Simulation summary

Formula  Space group  Functional  Remark  Result
AlBAs2  P-4m2  optB88-vdW  -  volume 18.6 Å³ per atom
anatase-type TaNO  -  PBEsol  -  formation energy -1.93 eV per atom
C5Si3  Cm  r2SCAN  -  formation energy 0.07 eV per atom
BaSrBi10  C2/m  r2SCAN  doubtful: it relaxed to a cell whose proportions differ from the given one's by over 8%  formation energy -0.30 eV per atom